Computed values

We ran r²SCAN+D3(BJ)-ATM on BiSbO4 (P1) (remark: doubtful: it includes the strain energy of another functional's geometry) and found that its enthalpy of mixing ΔH_mix from the C2/c end members BiO2 and SbO2 is -3.210 meV per atom.
When BiSb3O8 (C2) is calculated with r²SCAN+D3(BJ)-ATM (remark: doubtful: it includes the strain energy of another functional's geometry), the enthalpy of mixing ΔH_mix from the C2/c end members BiO2 and SbO2 is -116.7 meV per atom.